Q: What does r²SCAN give for a Zn atom (bonded to 4 O; 3.32 Å from the defect) at interstitial H (charge -1; as H on metal; nearest metals Zn at 1.7 Å, Zn at 1.7 Å, Zn at 2.6 Å, Zn at 2.8 Å and Zn at 3.3 Å) in amorphous InGaZnO4 (remark: such values missed their lab check; a learned potential made the glass; usually not the lowest form at this charge; includes a lasting rearrangement of the glass)?
A: The nuclear quadrupole coupling constant C_Q of ⁶⁷Zn is 20.5 MHz and the electric field gradient asymmetry parameter is 0.82.